Calculated properties

TlAsS2 (space group P21/c), structure from r2SCAN with the rVV10 vdW correction by an optimally tuned hybrid with spin-orbit coupling => calculated Eg (direct) 2.45 eV; vs measured: band gap = 1.8 eV (lorandite)
NaInTe2 (space group I4/mcm), structure from r2SCAN with the rVV10 vdW correction by DFT-HSE06 => calculated Eg (direct) 1.53 eV